DFT results

r²SCAN+rVV10 run on a free-standing (101) film of 6 cation layers cut from anatase (I41/amd) TiO2, 2×1 cell, bare, doped with 1 N for O and 1 F for O per 39 Å² cell, dopants in the outermost cation layer (remark: not checked against measurements) finished: mean cation-only coordination number of N = 3, average bond length around nitrogen = 1.900 Å, average Bader effective charge of N = -1.33 e, mean cation-only coordination number of F = 2, average bond length around fluorine = 2.030 Å, average Bader effective charge of F = -0.72 e
HSE run on V_O + S near the interface of o-Hf0.5Zr0.5O2(100) on amorphous SiO2, at a depth of 0.3 Å in orthorhombic Hf0.5Zr0.5O2, measured from interface 1 (remark: one site in one model; the passivant doesn't stay bonded at the defect; the defect moves or rebonds away from this site; includes a wider rearrangement of the stack; its depth differs with its charge; this method missed its lab check) finished: trap level Et(+5/+4) referenced to EV of orthorhombic Hf0.5Zr0.5O2 = 1.74 eV
HSE run on AlIn3As4 [P-43m], Pd substitutional on Al, ordered alloy (remark: unreliable, as a larger cell changes the relaxation energy greatly) finished: relaxation energy for hole capture in charge state -1 = 0.15 eV, average phonon energy for hole capture in charge state -1 = 15 meV
r²SCAN run on rhombohedral AlLaO3, Bi substitutional on Al, charge +2, atom: O with 1 Al at 1.89 Å, 1 Bi at 2.03 Å and 4 La at 2.51 to 3.11 Å, 2.0 Å from the defect finished: ground-state q_Bader(O) = -1.37 e, change in O Bader charge relative to the perfect crystal = 0.18 e